formula	case	functional	remark	interaction potential at an internuclear distance of 0.1 Å [eV]	interaction potential at an internuclear distance of 0.125 Å [eV]	interaction potential at an internuclear distance of 0.15 Å [eV]	interaction potential at an internuclear distance of 0.2 Å [eV]	interaction potential at an internuclear distance of 0.25 Å [eV]	interaction potential at an internuclear distance of 0.3 Å [eV]
isolated Li⁰–Sr⁰ atom pair	lowest electronic state found, relative to the separated-atom limit	scalar-relativistic CCSD(T)	not checked against measurements	7940.8	5504.5	3985.0	2298.9	1471.6	1017.6